Calculations on orthorhombic Ca2Y2AgAuTe6 in Amm2, no. 38 ((001)-plane biaxial strain: +2%) with DFT-r2SCAN yield a maximum first-shell bond length around tellurium of 3.335 Å and an out-of-plane strain normal to (001) of -1.622 %.
Calculations on monoclinic BeMg3SeTeS2 in Cm, no. 8 (uniaxial strain ∥ [010]: +1.6%) with DFT-r2SCAN yield a maximum first-shell bond length around tellurium of 2.790 Å and an average Poisson strain of -0.524 %.
With DFT-r2SCAN, we obtain for monoclinic Ag2CdGeSe2Te2 in C2, no. 5 (uniaxial strain ∥ [010]: -1%) a maximum first-shell bond length around tellurium of 2.853 Å and an average Poisson strain of 0.416 %.
Calculations on monoclinic In2Te5 in C2/m, no. 12 (uniaxial strain ∥ [010]: +2.25%) with r2SCAN+D3(BJ) yield a maximum first-shell bond length around tellurium of 3.056 Å and an average Poisson strain of -0.784 %.
With DFT-r2SCAN, we obtain for Ag3NbS2TeSe in Cm (-1% biaxial strain in the (001) plane) a maximum first-shell bond length around tellurium of 2.743 Å and an out-of-plane strain normal to (001) of 0.460 %.
Calculations on orthorhombic CrIrTe in Cmcm, no. 63 with r2SCAN+D3(BJ) yield a maximum first-shell bond length around tellurium of 2.759 Å.
Calculations on orthorhombic ThTeF2 in Pmmn, no. 59 (uniaxial strain ∥ [001]: -0.8%) with DFT-HSE06 yield a maximum first-shell bond length around tellurium of 3.714 Å and an average Poisson strain of 0.266 %.
With DFT-r2SCAN, we obtain for monoclinic Cd4Hg2S3TeSe2 in Cm, no. 8 ((001)-plane biaxial strain: -3.6%) a maximum first-shell bond length around tellurium of 2.792 Å and an out-of-plane strain normal to (001) of 3.227 %.